Calculated properties

Compound; Symmetry; Theory; Result
Li(110)/Ni₂B(101) stack, coincidence cell 3; -; r2SCAN+rVV10; "work of separation 2.72 J m-2; minimum distance across the interface d_min 2.26 Å; work function of Li minus that of Ni₂B -1.70 eV"
Au(110)/Ag₄SiO₄(111) stack; -; r2SCAN+rVV10; "minimum distance across the interface d_min 2.33 Å; interface dipole potential -0.653 eV"
Pb(111) on top of TaC(110); -; r2SCAN+rVV10; "work of separation 2.22 J m-2; W_adh (upper limit 2 × metal surface energy) 0.931 J m-2; equilibrium contact angle 0 degrees; interfacial separation 2.26 Å"
Sr₄As₂O(101) on a SnO₂(101) substrate, coincidence cell 2; -; r2SCAN+rVV10 with HSE06 band edges; "valence-band edge of Sr₄As₂O above that of SnO₂ 2.83 eV; conduction-band edge of Sr₄As₂O above that of SnO₂ 1.73 eV"
P63/mmc Mg(0001) on R-3m NaYS2(0001), fit 4; -; r2SCAN+rVV10; "minimum distance across the interface d_min 2.57 Å; interface dipole potential 2.14 eV"
trigonal AlSiCN; P3m1, no. 156; TASK; calculated TASK band gap indirectness (E_dir − E_g) 1.27 eV
PtSSe/HfS₂ bilayer; -; r2SCAN+rVV10 with HSE06 band edges; conduction-band edge of PtSSe above that of HfS₂ 0.924 eV
hexagonal MoTe₂(0001) on a Sr₃P₄(010) substrate; -; r2SCAN+rVV10 with HSE06 band edges; "valence-band edge of MoTe₂ above that of Sr₃P₄ -0.361 eV; conduction-band edge of MoTe₂ above that of Sr₃P₄ -0.653 eV"
cubic Zr₃TaC₄; Pm3̄m, no. 221; r²SCAN; "driving force (−ΔE) for reaction with solid copper 0.00 eV per Cu atom; first-stage gravimetric Cu uptake capacity 0.0 %"
P4/nmm HfSiS(001) on I4mm BaSrTi2O6(110) [perovskite (100)]; -; r2SCAN+rVV10; "minimum distance across the interface d_min 2.96 Å; interface dipole potential -0.189 eV"
Pnma MgB4(100) on F-43m AlSb(111)B, fit 2; -; r2SCAN+rVV10; "work of separation 1.21 J m-2; minimum distance across the interface d_min 2.11 Å"
Fm-3m PbSe(110) on F-43m NbRuSb(110); -; r2SCAN+rVV10; "work of separation 1.94 J m-2; minimum distance across the interface d_min 2.54 Å; interface dipole potential -0.280 eV"